1. simple cubic Po, (110)-oriented surface, terminated by a half-occupied layer of Po, with Po beneath: r2SCAN+rVV10 shift of the outer Po atoms toward the vacuum, relative to the slab midplane -0.31 Å
2. B3 O8 Rb2 Sb1 (space group P2$_1$/c), F replacing O, Wyckoff site 4e at 0.05, 0.65, 0.71, growth conditions giving the lowest defect formation energy: r2SCAN with HSE06 band edges formation energy ΔE$_f$ with the Fermi level at the center of the bandgap 0.56 eV
3. La3 Sb1 Se6 (space group Cmc2$_1$), (111)-oriented surface, La-terminated, with Se beneath, from the bulk band edges: r2SCAN+rVV10 valence band maximum below the vacuum level 5.0 eV
4. Br4 Li2 Mg1 (space group Cmmm), Cu replacing Mg: HSE06 donor level (1+/0) above E$_v$ 0.57 eV, donor level (1+/0) below E$_c$ 5.23 eV, acceptor level (0/1−) above E$_v$ 2.35 eV, acceptor level (0/1−) below E$_c$ 3.45 eV, transition level (1−/3−) above E$_v$ 5.60 eV, transition level (1−/3−) below E$_c$ 0.21 eV
5. Ge4 La3 Ni4 (space group Immm), (010)-oriented surface, Ge4 La3 Ni4-terminated, with Ge4 La3 Ni4 beneath: r2SCAN shift of the outer Ni atoms toward the vacuum, relative to the slab midplane -0.28 Å
6. wurtzite BeTe, (11$\bar{2}$0)-oriented surface, BeTe-terminated, with BeTe beneath, from the bulk band edges: r2SCAN valence band maximum below the vacuum level 5.3 eV
7. 4H-SiC, B–F complex (B$_\text{Si}$–F$_\text{C}$): HSE06 metastable double donor level (2+/1+) above E$_v$ 1.77 eV, metastable double donor level (2+/1+) below E$_c$ 1.37 eV, metastable donor level (1+/0) above E$_v$ 1.76 eV, metastable donor level (1+/0) below E$_c$ 1.38 eV
8. Ge2ON2 (space group Cmc21), F on O's site, in equilibrium with the phases into which the crystal would decompose: r2SCAN with HSE06 band edges formation energy ΔE$_f$ with the Fermi level at the center of the bandgap 0.44 eV